Crystal; Case; Method; Minimum Rh(ads)-Rh(surf) bond distance [Å]; Shortest interfacial C–Rh bond, adsorbate C to surface Rh [Å]; Maximum Rh-C bond length within the adsorbate [Å]; Carbon–carbon bond length in the adsorbate [Å]; d(C–O) in the adsorbate [Å]
Rh(CH2CHCH2)(CO)2 adsorbed on Rh(111) precovered with 9.9 H per nm²; 1.01 nm² cell; rev-vdW-DF2; 2.58; 1.95; 2.19; 1.41; 1.18